Zr2Pd4Au3 (space group C2/m, #12) was studied in r2SCAN, where its elastic stiffness C11 equals 255 GPa, its elastic stiffness C12 equals 150 GPa, its elastic stiffness C13 equals 121 GPa, its elastic stiffness C22 equals 226 GPa, its elastic stiffness C23 equals 147 GPa and its elastic stiffness C33 equals 236 GPa. TaNi6Zn5 (space group Cmmm, #65) was studied in r2SCAN, where its reflectance at a wavelength of 450 nm equals 55 %, its reflectance at a wavelength of 550 nm equals 61 %, its reflectance at a wavelength of 633 nm equals 62 % and its reflectance at a wavelength of 650 nm equals 62 %. Within r2SCAN+rVV10 shifted to the HSE06 gap, Li2HPO3·H2O (space group P21/c) is found to have a 589 nm refractive index for polarization 36° off the c-axis of 1.54, an index of refraction along b at a wavelength of 589 nm of 1.54 and a RI at 589 nm (vibration direction 32° from a) of 1.56. Within r2SCAN, ScFe4In (space group F-43m, #216) is found to have a net spin moment of 1.59 Bohr magnetons per atom. Within r2SCAN, La2RuRhP2O2 (space group P-4m2, #115) is found to have a Re(ε) at 633 nm of 10 and an Im(ε) at 633 nm of 12. Within r2SCAN, MgPd6Sn (space group P4/mmm) is found to have a bulk resistivity times mean free path along the axis where the product is largest of 11.7 ×10⁻¹⁶ Ω m². Within r2SCAN, Ca7Rh20B14 (space group Fmmm, #69) is found to have a reflectance at a wavelength of 450 nm of 41 %, a reflectance at a wavelength of 550 nm of 48 %, a reflectance at a wavelength of 633 nm of 50 % and a reflectance at a wavelength of 650 nm of 50 %. Sr3Cu2Ge4 (space group C2/m) was studied in r2SCAN, where its plasma frequency ωp equals 3.27 eV, its square root of the mean-square Fermi velocity equals 4.85 ×10⁵ m/s, its product of electrical resistivity ρ and carrier mean free path λ equals 25.2 ×10⁻¹⁶ Ω m², its smallest intraband plasma frequency equals 1.78 eV, its maximum plasma energy ħω_p equals 3.80 eV and its electrical resistivity times electron mean free path (ρ·λ) for transport along the best axis equals 18.0 ×10⁻¹⁶ Ω m². Hf2FeAu (space group P4/mmm, #123) was studied in r2SCAN, where its average imaginary part of the interband relative permittivity (800–2500 nm) equals 33. Ca3La2Rh2 (space group C2/m) was studied in r2SCAN, where its density of electronic states at εF equals 0.46 per eV per atom. Within r2SCAN, Rh4Ir2Pt3 (space group C2/m, #12) is found to have a shear modulus of 148 GPa, a Young's modulus of 380 GPa, a Poisson ratio (ν) of 0.29, a volumetric mass density of 17.8 g cm⁻³, an inverse volume compressibility of 298 GPa and an elastic anisotropy (universal index) of 0.18. CaAg2Al2 (space group I4/mmm, #139) was studied in r2SCAN, where its mean net atomic charge of Ca from Bader analysis equals 1.43 e, its mean net atomic charge of Ag from Bader analysis equals -1.78 e and its mean net atomic charge of Al from Bader analysis equals 1.06 e. SrNiPdSn2 (space group I-4m2) was studied in r2SCAN, where its interband part of Im ε(ω) at a photon energy of 0.5 eV equals 38, its interband part of Im ε(ω) at a photon energy of 0.75 eV equals 21, its interband part of Im ε(ω) at a photon energy of 1 eV equals 14, its interband part of Im ε(ω) at a photon energy of 1.25 eV equals 11, its interband part of Im ε(ω) at a photon energy of 1.5 eV equals 9.8 and its interband part of Im ε(ω) at a photon energy of 2 eV equals 11. MgInAlTe4 (space group I-4, #82) was studied in HSE06, where its theoretical electronic band gap equals 2.18 eV. MnH2Br6 (space group C2/c, #15) was studied in r2SCAN+U+rVV10, where its E_above_hull equals 114 meV atom⁻¹ and its volumetric mass density equals 3.87 g cm⁻³. VCr3Ir12 (space group P4/mmm) was studied in r2SCAN, where its D(EF) with spin-orbit interaction equals 0.70 per eV per atom and its E_coh with spin-orbit coupling equals 6.06 eV atom⁻¹. TlNiSO4 (space group P21/m, #11) was studied in r2SCAN+U shifted to the HSE06 gap, where its refractive index in the long-wavelength limit equals 2.18, its ε∞ equals 4.75, its n at 589 nm equals 2.83, its zero-frequency electronic birefringence Δn(0) equals 0.961, its double refraction for 589 nm light equals 2.269 and its threshold energy for direct absorption of 1 per micrometer equals 2.22 eV. Within r2SCAN, Ca2Au3ZnAl4 (space group P-4m2, #115) is found to have an elastic stiffness C11 of 126 GPa, an elastic stiffness C12 of 47.2 GPa, an elastic stiffness C13 of 73.1 GPa, an elastic stiffness C33 of 130 GPa, an elastic stiffness C44 of 23.2 GPa and an elastic stiffness C66 of 26.9 GPa. Within r2SCAN, MnAu8Zn5 (space group I-4) is found to have a mean Bader atomic volume of manganese of 11.8 Å3, a mean Bader atomic volume of gold of 21.0 Å3 and a mean Bader atomic volume of zinc of 11.7 Å3. Within r2SCAN+rVV10, La8Bi5Se (space group I-4) is found to have a La-site μ_spin magnitude (incl. SOC) of 0.15 Bohr magnetons and a total spin mag. moment incl. SO coupling of 3.00 μB per formula unit. Ba8Ti3Nb4O24 (space group P3m1) was studied in r2SCAN + spin-orbit coupling, where its SOC-corrected r2SCAN band gap equals 2.50 eV. Cs3PoF8 (space group I-42m, #121) was studied in r2SCAN, where its Po magnetic moment equals 0.13 Bohr magnetons. Within r2SCAN, BaAu2Al2 (space group C2/c) is found to have a magnitude of CQ(Al) of 7.17 MHz and a frequency of the uppermost Al NQR line of 2.07 MHz. Y8NiAu2 (space group C2/m) was studied in r2SCAN, where its NN Y–Au separation equals 2.86 Å and its NN Y–Ni separation equals 2.90 Å. Zr5Mn (space group Cmmm, #65) was studied in r2SCAN, where its interband part of Im ε(ω) at a photon energy of 3 eV equals 20 and its interband part of Im ε(ω) at a photon energy of 5 eV equals 8.6. Within r2SCAN, TiMnCoGa (space group F-43m, #216) is found to have a shear modulus of 50.2 GPa, a Young's modulus of 134 GPa, a Poisson ratio (ν) of 0.33, a volumetric mass density of 7.12 g cm⁻³, an inverse volume compressibility of 131 GPa and an elastic anisotropy (universal index) of 4.6. HfPtZn2 (space group Cmcm, #63) was studied in r2SCAN, where its Re(ε) at 633 nm equals -2.0 and its Im(ε) at 633 nm equals 15. LaRh2Al2 (space group P4/nmm) was studied in r2SCAN, where its shear modulus equals 34.8 GPa, its Young's modulus equals 95.2 GPa, its Poisson ratio (ν) equals 0.37, its volumetric mass density equals 7.02 g cm⁻³, its inverse volume compressibility equals 119 GPa and its elastic anisotropy (universal index) equals 0.10. Within r2SCAN, Mg6Pt5Ag (space group P2/m, #10) is found to have an unscreened Drude ħω_p of 6.07 eV, a lowest principal unscreened plasma frequency of 5.26 eV, a position of the lowest plasmon resonance of 15.65 eV, a plasmonic FOM (−Re ε/Im ε) at 633 nm of 0.68, an αs (opaque sample) of 29 % and a visible light transmittance of a 10 nm film of 27 %. Within r2SCAN + spin-orbit coupling, C6H8BKN4 (space group Cmc21, #36) is found to have a spin splitting ΔEVB of 0.00 meV and a spin splitting ΔCB of 0.00 meV. Within r2SCAN, TlSrIO6 (space group P-31c, #163) is found to have an in-plane (ab) electron effective mass of 0.40 m_e and an electron effective mass along c of 0.60 m_e. Within r2SCAN+U+rVV10, LiTl2TiBr6 (space group C2/m, #12) is found to have an electron effective mass along c of 1.9 m_e and an effective electron mass along a* of 8.4 m_e.